First-principles data

Calculations on the reaction SnCl4(g) + H* → SnCl3* + HCl(g) (exchange with a surface group; the two bonds swap partners) at a surface Si atom on Si(110) surface with H termination (surface supercell of 1.25 nm²) with HSE06-D3(BJ)//r2SCAN+rVV10 with a CCSD(T) cluster correction (remark: not checked against measurements) yield an activation energy from the adsorbed state of 2.19 eV, a ΔE‡ measured from the infinitely separated reactants of 1.77 eV, a reverse activation barrier measured from the adsorbed final state of 2.22 eV and an overall activation energy, largest rise from any state to a later one, with desorption included of 2.19 eV.
Calculations on the ligand transfer F* + Ga(NMe2)3 → NMe2* + GaF(NMe2)2, which hands NMe2 to a top Hf atom (originally bonded to 5 F and 3 O) on F-terminated m-HfO₂(1̄11) (18.3 F nm⁻²) (cell area 1.31 nm²) with rev-vdW-DF2//r2SCAN+rVV10 (remark: r2SCAN+rVV10 missed its lab check on barriers; a higher saddle may lie on the way; a lower path may exist; the starting site has a lower form; the surface is metastable, as it has a lower form) yield an activation energy from the adsorbed state of 0.39 eV, a relative energy of the transition state, with the separated reactants as zero of -0.47 eV, a reverse reaction barrier with the products still adsorbed of 0.64 eV and an overall energy barrier, desorption included (largest energy rise from any state to any later state) of 1.55 eV.